First-principles data

compound; case; functional; remark; O 1s XPS binding energy shift (initial-state approximation) referenced to the mean of all O sites in the defect-free film [eV]; initial-state chemical shift of the O 1s XPS binding energy from the same atom's defect-free value [eV]
amorphous InGaZnO4; "O atom (bonded to 2 In and 1 Zn; 3.23 Å from the defect) at an O vacancy holding one H (charge +1; as H on metal; the missing O was bonded to 1 In, 1 Ga and 1 Zn; nearest metals Zn at 1.9 Å, Ga at 2.0 Å, In at 2.2 Å, Ga at 2.6 Å and Ga at 2.9 Å)"; DFT-r2SCAN; "not checked against measurements; a learned potential made the glass; without the cell's charged background, about 0.2 eV higher per unit of positive charge; with the core hole its sign may differ"; -0.20; 0.08